DFT results

Q: What does HSE12 give for α-diplatinum silicide (remark: doubtful)?
A: The electronic DOS in a window of about ±0.4 eV centered on the Fermi energy is 0.193 states/eV per atom.

Task: estimate the HSE06 result for an aluminum atom occupying a silicon lattice site (5-fold site) in ordered CaPd2Sn0.5Si1.5 in P-4m2 (substituted fraction x = 1/12).
Answer: electronic DOS in a window of about ±0.4 eV centered on the Fermi energy 0.382 states/eV per atom

Q: What does PBEsol give for a chromium atom occupying a molybdenum lattice site in TiTaMoRh in F-43m (substituted fraction x = 1/8)?
A: The electronic DOS in a window of about ±0.4 eV centered on the Fermi energy is 0.560 states/eV per atom.

Task: estimate the TM result for Ta3W13 in Amm2.
Answer: electronic DOS in a window of about ±0.4 eV centered on the Fermi energy 0.384 states/eV per atom

Task: estimate the r2SCAN result for the neutral magnesium vacancy (site 1 of 3) in SrMg5Y4 in P4/mmm (supercell of 40 atoms).
Answer: electronic DOS in a window of about ±0.4 eV centered on the Fermi energy 0.967 states/eV per atom

Q: What does HSEsol give for a copper atom occupying a silver lattice site in Ru2NiAg in Cmmm (substituted fraction x = 1/9)?
A: The electronic DOS in a window of about ±0.4 eV centered on the Fermi energy is 0.778 states/eV per atom.

Q: What does AM05 give for a hafnium atom occupying a zirconium lattice site (14-fold site) in Zr6TiBi2 in P-62m (5.56% Hf-doped)?
A: The electronic DOS in a window of about ±0.4 eV centered on the Fermi energy is 0.828 states/eV per atom.

Q: What does MS2 give for MnFeCo6Ga4 in I4/mmm?
A: The electronic DOS in a window of about ±0.4 eV centered on the Fermi energy is 0.344 states/eV per atom, the spin polarization P close to the Fermi level is 35.22 % and the highest spin magnetic moment among all atomic sites is 2.947 μ_B.

Task: estimate the MVS result for an antimony atom occupying a tin lattice site in cobalt distannide in I4/mcm (substituted fraction x = 1/16).
Answer: electronic DOS in a window of about ±0.4 eV centered on the Fermi energy 0.475 states/eV per atom

Task: estimate the vdW-DF-cx result for Ba3SrPt2O9 in P-3m1.
Answer: electronic DOS in a window of about ±0.4 eV centered on the Fermi energy 0.639 states/eV per atom

Task: estimate the HSE06 result for Si8CGe7 in Pm.
Answer: electronic DOS in a window of about ±0.4 eV centered on the Fermi energy 0.035 states/eV per atom

Task: estimate the HISS result for a cadmium atom occupying a zinc lattice site in AgZnGa in I4mm (substituted fraction x = 1/9).
Answer: electronic DOS in a window of about ±0.4 eV centered on the Fermi energy 0.206 states/eV per atom

Task: estimate the AM05+SOC result for a neutral aluminum antisite on the cobalt site in Rh2CoAl4 in P4/mmm (supercell of 28 atoms).
Answer: electronic DOS in a window of about ±0.4 eV centered on the Fermi energy 0.414 states/eV per atom, total spin magnetic moment of the cell 0.987 μ_B, highest spin magnetic moment among all atomic sites 0.440 μ_B and magnitude of the largest atomic orbital magnetic moment 0.017 μ_B

Q: What does r2SCAN give for BaWO3 in Pm-3m?
A: The electronic DOS in a window of about ±0.4 eV centered on the Fermi energy is 0.350 states/eV per atom.

Q: What does rMS-RPBEl give for Ir3Co5Ni2 in P3m1?
A: The electronic DOS in a window of about ±0.4 eV centered on the Fermi energy is 1.070 states/eV per atom, the spin polarization P close to the Fermi level is -33.02 % and the highest spin magnetic moment among all atomic sites is 1.891 μ_B.

Q: What does rMS-RPBEl give for FePtCu2 in P4mm?
A: The electronic DOS in a window of about ±0.4 eV centered on the Fermi energy is 0.557 states/eV per atom, the spin polarization P close to the Fermi level is -36.48 % and the highest spin magnetic moment among all atomic sites is 2.951 μ_B.